- CsKSbH in P3m1: DFT (r2SCAN) (remark: doubtful) mh* (harmonic average over directions) 1.695 mₑ
- AuBSe2 in I-42d: DFT-PBEsol (remark: doubtful) mh* (harmonic average over directions) 0.210 mₑ
- Cd2MgS2Te in Imm2: DFT-PBEsol (remark: doubtful) mh* (harmonic average over directions) 0.551 mₑ
- Rb2HfBr6 in I4/m: DFT-PBEsol (remark: doubtful) mh* (harmonic average over directions) 1.288 mₑ
- Be4SeO3 in P-43m: DFT (r2SCAN) (remark: doubtful) mh* (harmonic average over directions) 0.752 mₑ
- LiCu2VS3Se in Cm: HLE16 (remark: doubtful) mh* (harmonic average over directions) 1.097 mₑ
- K5AuO2S in P4/mmm: DFT (r2SCAN) (remark: doubtful) mh* (harmonic average over directions) 2.378 mₑ
- AgCuCdSiS4 in I-4: mBJ (remark: doubtful) mh* (harmonic average over directions) 0.973 mₑ
- LiHfIrGe in F-43m: DFT-PBEsol mh* (harmonic average over directions) 0.624 mₑ, Hill shear modulus 74.91 GPa, Young's modulus (Voigt–Reuss–Hill average) 195.3 GPa, c11 223.9 GPa, c12 136.5 GPa
- BaSr3Ca2S6 in Cm: DFT (r2SCAN) mh* (harmonic average over directions) 0.567 mₑ, highest Γ-point phonon frequency of the simulation cell 289.1 cm⁻¹, mixing energy relative to Ba2CaS3 and Sr2CaS3 in the P-3m1 structure 8.021 meV atom⁻¹
- FrYTe2 in P63/mmc: DFT-PBEsol mh* (harmonic average over directions) 0.404 mₑ
- In4Al3As2P5 in R3m: vdW-DF mh* (harmonic average over directions) 0.229 mₑ
- Mg6Se5S in P-62m: r2SCAN+D4 mh* (harmonic average over directions) 0.503 mₑ, highest Γ-point phonon frequency of the simulation cell 385.5 cm⁻¹, mixing energy relative to MgSe and MgS in the P63/mmc structure 6.272 meV atom⁻¹
- BaLuO6Br in P312: WC (remark: doubtful) mh* (harmonic average over directions) 4.325 mₑ
- KInO2 in P63/mmc: r2SCAN+D3(BJ)-ATM (remark: doubtful) mh* (harmonic average over directions) 1.732 mₑ
- Hf2N2S in P63/mmc: DFT (r2SCAN) mh* (harmonic average over directions) 0.451 mₑ
- VBiO5 in C2/c: rSCAN (remark: doubtful) mh* (harmonic average over directions) 3.213 mₑ
- Pb2SSe in P-4m2: DFT-PBEsol (remark: doubtful) mh* (harmonic average over directions) 0.552 mₑ
- Au2SiSe3 in Cc: DFT-PBEsol mh* (harmonic average over directions) 0.572 mₑ, Hill shear modulus 17.02 GPa, Young's modulus (Voigt–Reuss–Hill average) 42.78 GPa, Poisson's ratio from the Hill-averaged bulk and shear moduli 0.257, isotropic aggregate VP 2.559 km s⁻¹
- Pb4ZnSe2Te3 in R3m: DFT-PBEsol (remark: doubtful: the gap is so narrow that the bands may be inverted) mh* (harmonic average over directions) 0.247 mₑ
- YScInN3 in Imm2: DFT-PBEsol (remark: doubtful) mh* (harmonic average over directions) 0.612 mₑ
- ZnSb2S in R3m: r2SCAN+D3(BJ) mh* (harmonic average over directions) 0.253 mₑ
- CsCu3Se2 in P-3m1: DFT (LDA) mh* (harmonic average over directions) 0.560 mₑ
- NaCdPTe4 in I-4: DFT (r2SCAN) mh* (harmonic average over directions) 1.018 mₑ